crystal & system & theory & remark & ¹⁷O principal hyperfine coupling constant (smallest in magnitude) [MHz] & ¹⁷O HFC principal value A$_{ii}$ (second largest in magnitude) [MHz] & principal component of A(¹⁷O) with the largest absolute value [MHz] & core contribution to the ¹⁷O Fermi contact term [MHz] \\
\hline
theta-alumina & gallium–fluorine complex (Ga$_{Al}$–F$_{O}$), charge 0, spin 1/2, on the Al site with 4 O at a mean 1.77 Å and the O site with 3 Al at a mean 1.83 Å, about Cs symmetry, nucleus: O with 3 Al at 1.76 to 1.88 Å, 3.19 Å from the atom with the most spin, mean of 2 alike & DFT-HSE06 & this charge is never the stable one & -19.1 & -19.3 & -25.6 & 1.20 \\
monoclinic zirconia & tantalum–chlorine complex (Ta$_{Zr}$–Cl$_{O}$), charge 0, spin 1, on the O site with 3 Zr at a mean 2.09 Å, about C1 symmetry, nucleus: O with 3 Zr at 2.14 to 2.29 Å and 1 Ta at 2.22 Å, 2.22 Å from the atom with the most spin & DFT-HSE06 & - & 1.05 & -2.77 & 4.94 & 1.16 \\
baddeleyite-type hafnium oxide & nitrogen–tantalum complex (N$_{i}$–Ta$_{Hf}$), charge +1, spin 1/2, about C1 symmetry, nucleus: O with 3 Hf at 2.05 to 2.08 Å, 3.16 Å from the atom with the most spin & DFT-HSE06 & this charge is never the stable one & -4.26 & -4.57 & -22.9 & 5.02 \\